Simulation summary

Task: estimate the DFT-PBE result for Na3Mn2GeP (P4mm).
Answer: magnetic moment 0.0 μB per atom

Q: What does DFT-HSE06 give for CaN (C2/m)?
A: The computed least direct gap is 1.30 eV and the density is 2.53 g/cm³.

Q: What does r2SCAN+D4 give for (PCl3)(POCl3) (P-1)?
A: The formation energy is -1.1 eV per atom.

Task: estimate the DFT-r2SCAN result for Ca2CrRuO6 (R-3).
Answer: largest atomic moment 2.15 μB, magnetisation 0.00 T and lead of parallel spins over the best other order -235 meV per magnetic atom

Q: What does r2SCAN+U give for Cs2Co2O5 (C2/m)?
A: The density is 4.97 g/cm³.

Q: What does r2SCAN+rVV10 give for löllingite (FeAs2)?
A: The density is 7.66 g/cm³, the energy above competing phases is -59 meV/atom and the cohesive energy is 3.85 eV/atom.
In experiments on FeAs2 (Pnnm), the density is 7.38 g/cm³.

Task: estimate the DFT-HSE06 result for Ba3P2S8 (R-3m).
Answer: computed band gap 2.7 eV

Q: What does DFT-r2SCAN give for CaFeSiN3 (Cc)?
A: The magnetic moment is 0.0 μB per atom.

Task: estimate the r2SCAN+rVV10 result for IrSBr5 (Cc).
Answer: density 4.88 g/cm³, energy above competing phases 5 meV/atom and cohesive energy 2.84 eV/atom

Q: What does DFT-PBE give for NbMoB4 (P6/mmm)?
A: The density is 7.11 g/cm³, the energy above competing phases is 81 meV/atom, the cohesive energy is 6.89 eV/atom and the states at Fermi level is 0.42 per eV per atom.

Task: estimate the DFT-r2SCAN result for NaAuS (Fddd).
Answer: volume 23 Å³ per atom

Task: estimate the DFT-HSE06 result for LaZn3P3 (P63/mmc).
Answer: computed least direct gap 1.77 eV

Task: estimate the r2SCAN+rVV10 result for RbScO2 (P63/mmc).
Answer: magnetic moment 0.0 μB per atom

Task: estimate the DFT-PBE result for ZrIr5Te2 (I4/mmm).
Answer: density 12.84 g/cm³, energy above competing phases 48 meV/atom, cohesive energy 6.39 eV/atom and states at Fermi level 0.72 per eV per atom

Q: What does DFT-PBE give for LaAuZn (Pnma)?
A: The volume is 23 Å³ per atom.

Task: estimate the DFT-r2SCAN result for MgNi(CO3)2 (R-3).
Answer: formation energy -1.8 eV per atom

Q: What does DFT-r2SCAN give for K2MnVO4 (I-4)?
A: The volume is 16 Å³ per atom.

Task: estimate the DFT-r2SCAN result for Ag2TcF6 (P42/mnm).
Answer: formation energy -1.9 eV per atom

Q: What does DFT-r2SCAN give for Na2Rh3PtB4 (C222)?
A: The density is 6.99 g/cm³, the cohesive energy is 5.27 eV/atom and the states at Fermi level is 0.172 per eV per atom.

Task: estimate the r2SCAN+rVV10 result for Cs2Li2TiSe4 (P42/mcm).
Answer: magnetic moment 0.0 μB per atom

Q: What does r2SCAN+U give for Cs2SrCeI6 (C2/m)?
A: The volume is 51 Å³ per atom.

Q: What does DFT-r2SCAN give for Ta5O7 (I-4m2)?
A: The centre of the filled O p states is -6.67 eV.

Task: estimate the r2SCAN+rVV10 result for CuFeI3 (C2221).
Answer: bulk modulus 21 GPa

Task: estimate the DFT-r2SCAN result for Li4(SO4)S (Ima2).
Answer: formation energy -1.8 eV per atom